Calculated properties

formula & symmetry & system & theory & remark & result \\
\hline
trisilylamine adsorbed on α-cristobalite SiO2(101) with 4.9 Si-CH3 per nm² & - & coverage 0.61 per nm², intact & RPBE-D3//r²SCAN+rVV10 & not checked against measurements & adsorption energy, negative when adsorption is favourable -0.38 eV \\
hafnon (hafnium(IV) silicate) & - & nearest-neighbor N(O)–F(O) pair, charge -1, spin 1/2, about Cs symmetry, nucleus: O with 1 Si at 1.64 Å and 2 Hf at 2.07 to 2.34 Å, 2.88 Å from the atom with the most spin, mean of 2 alike & HSE06 hybrid DFT & this charge is never the stable one & a_iso(¹⁷O) -46.0 MHz; axial component of the ¹⁷O hyperfine tensor, (A∥ − A_iso)/2 -9.19 MHz; oxygen-17 quadrupole coupling constant (QCC) -2.93 MHz; quadrupolar asymmetry parameter η_Q 0.88; net spin within the atom's Voronoi cell 0.067 electrons; net s-electron spin within the atom's projector augmented-wave sphere 0.005 electrons \\
wurtzite Zn₀.₆₇Mg₀.₃₃O:Ge with 4.17% cation-site substitution and 4.17% of cation sites vacant for charge compensation & - & stress-free, one quasi-random Zn28Mg16Ge2O48 cell, single domain & HSE06 hybrid DFT & not checked against measurements & piezoelectric stress coefficient e33 1.36 C m⁻²; piezoelectric stress coefficient e31 -0.49 C m⁻²; piezoelectric stress coefficient e15 -0.38 C m⁻²; clamped-film piezoelectric coefficient e31,f -1.20 C m⁻² \\
nickel disilicide (NiSi₂) & Fm-3m & diffusion of interstitial fluorine, at the highest saddle for diffusion in three dimensions, F next to 2 Si and 1 Ni & r2SCAN meta-GGA & - & shortest F-Si interatomic distance 1.81 Å; shortest F-Ni interatomic distance 2.17 Å; d(F–nearest ideal Si site) 1.53 Å; F jump distance 1.91 Å \\
gaseous MoO2Et & - & name: ethyldioxomolybdenum & binary-encounter-Bethe (BEB) theory on G0W0 levels//ωB97X-D3(BJ) & not checked against measurements & Maxwell-averaged electron ionisation rate coefficient ⟨σv⟩ at T_e = 2 eV 3.5e-16 m³/s; Maxwell-averaged electron ionisation rate coefficient ⟨σv⟩ at T_e = 3 eV 2.8e-15 m³/s; Maxwell-averaged electron ionisation rate coefficient ⟨σv⟩ at T_e = 5 eV 1.8e-14 m³/s; Maxwell-averaged electron ionisation rate coefficient ⟨σv⟩ at T_e = 10 eV 9.3e-14 m³/s \\
LiRh₃ & Imm2 & - & r²SCAN with spin–orbit coupling + Boltzmann transport & the same calculation in r2SCAN missed its lab check & ρ_ph along the a axis at 673 K 18.0 μΩ-cm; phonon-limited electrical resistivity along b at 673 K 47.3 μΩ-cm; electron-phonon resistivity at 673 K along [001] 29.5 μΩ-cm; direction-averaged phonon-limited resistivity at 673 K 27.1 μΩ-cm \\
CO-precovered Mo(110) (10.7 CO per nm²) with adsorbed N₂ & - & 1.12 nm² cell & RPBE//rev-vdW-DF2 & the same calculation in rev-vdW-DF2 missed its lab check on clean surfaces; the layer rearranges into a higher form than its reference, and a lower one may exist & surface binding energy of the adsorbate, E_b (negative if bound) 1.14 eV; change in adsorption energy relative to the clean surface (positive = weaker binding) 1.91 eV \\
amorphous GeO₂ network & - & reaction Ge-O + HCl → Ge-Cl + H-O of one molecule with one Ge-O bond, at one 1.75 Å bond picked for a low transition state, with the attacked Ge bonded to 4 O, and the leaving O to 2 Ge at an angle of 128° to the bond, at the transition state & r²SCAN+rVV10 & a learned potential made the glass; other bonds change too; the highest of 2 saddles; a higher saddle may lie on the way & QTAIM charge of the attacked Ge center 2.45 e; Bader charge on the leaving O atom -1.28 e; Bader effective charge of the Cl atom originating from the molecule -0.56 e; net atomic charge of the transferred H from Bader analysis 0.69 e \\